Calculated properties

| Formula | Case | Functional | Remark | Result |
|---|---|---|---|---|
| a-MoO₃ with 4.1 OH/nm² (Mo native oxide model) | reaction O-H* + Ru(EtCp)(NC4H4) → O-Ru(EtCp)* + pyrrole (Ru(EtCp)(NC4H4) = (ethylcyclopentadienyl)(pyrrolyl)ruthenium), 1.46 nm² of surface per supercell | r2SCAN+rVV10 | this method missed its lab check on barriers; from a constrained structure, not a true saddle; one patch of a glass that a learned potential made | energy barrier with respect to the adsorbed state 0.59 eV; apparent barrier (transition state vs. separated reactants) -0.84 eV |
| H-covered Si(001)-2×1 | reaction Si2Cl6(g) + H* → SiCl3* + SiHCl3(g) (exchange with a surface group; the two bonds swap partners) at a surface Ge atom next to Si, 2.36 nm² cell | RPBE//r2SCAN+rVV10 | not checked against measurements; a lower path may exist | ΔE‡ relative to the adsorbed reactants 2.43 eV; ΔE‡ relative to separated reactants 3.01 eV; back-reaction barrier from the surface-bound products 2.91 eV; maximum rise in energy from any state to a later one on the full reaction and desorption profile 3.01 eV |
| amorphous sp²-bonded BN | reaction B-N + HF → B-F + H-N of one molecule with one B-N bond, at one 1.46 Å bond picked for a low transition state, with the attacked B bonded to 3 N, and the leaving N to 3 B at angles of 95° and 139° to the bond | rev-vdW-DF2 on r2SCAN+rVV10 geometries | barely checked against measurements; the glass is a bond-switching model; probably about 0.2 eV too low, to judge by coupled cluster on molecules; the highest of 2 saddles; next to no barrier is left with zero-point energy | activation energy E_a from the lowest-energy pre-reaction state at the bond 0.02 eV |
| SiO₂ (amorphous, Si:OH = 6:1, model formula Si₃₆O₇₅H₆) | reaction Si-OH + H2O → Si-OH + H2O of one molecule with one Si-OH bond, 3 typical bonds, averaged | r2SCAN on r2SCAN+rVV10 geometries | barely checked against measurements; the glass is a bond-switching model; probably about 0.2 eV too low, to judge by coupled cluster on molecules; at some sites it includes the molecule's move from another atom, where it may react more easily | activation energy E_a from the lowest-energy pre-reaction state at the bond 1.27 eV |
| bare α-Al2O3(0001) | etch step CF4(g) → CF2 (on 1 O) + 2 F (each on 1 Al) (CF4 breaking its C-F bond), 1.37 nm² cell | RPBE//r2SCAN+rVV10 | not checked against measurements | reaction barrier with respect to the adsorbed reactant 1.73 eV; energy of the transition state relative to the isolated reactants 1.86 eV; reverse activation energy 3.86 eV; overall activation energy, taken as the largest climb from any state to a later one 1.86 eV |
| amorphous InGaZnO₄ with 6.9×10¹⁴ OH/cm² | reaction O-W(NtBu)2(NMe2)* + H2O → O-W(NtBu)2(OH)* + HNMe2 (co-reactant's ligand exchange; following O-H* + W(NtBu)2(NMe2)2 → O-W(NtBu)2(NMe2)* + HNMe2; the grafted W is bonded to one O and one OH of the surface), slab model with a 1.16 nm² lateral cell | r2SCAN+rVV10 | this method missed its lab check on barriers; a higher saddle may lie on the way; one patch of a glass that a learned potential made | activation energy with respect to the adsorbed reactant 1.12 eV; apparent activation energy (TS relative to the separated reactants) 0.12 eV; reverse barrier height with respect to the products in their adsorbed state 0.67 eV |
| bare Mo(110) | reaction SiMe3(NEt2) → C7H18NSi* + H* (by C-H scission; SiMe3(NEt2) = (diethylamino)trimethylsilane), 1.12 nm² cell | r2SCAN+rVV10 | this method missed its lab check on barriers | energy barrier with respect to the adsorbed state 0.43 eV; apparent barrier (transition state vs. separated reactants) -0.74 eV |
| TiN(111), with a full layer of O in the places of the next N, and H on one O in three, carrying the product of O-H* + MoO2Cl2 → O-MoO2Cl* + HCl | reaction MoO2Cl* + H2 → (MoO2Cl·H2)* (with its H-H bond parted), 0.93 nm² cell | r2SCAN+rVV10 | not checked against measurements; includes a surface proton's move; other bonds change too | energy barrier with respect to the adsorbed state 1.89 eV |